Computed values

In experiments on CaTa2O6 (phase not stated), the band gap is 4.0 eV.
Task: estimate the r2SCANh result for CaTa2O6 (space group Pm-3).
Answer: theoretical bandgap energy 3.82 eV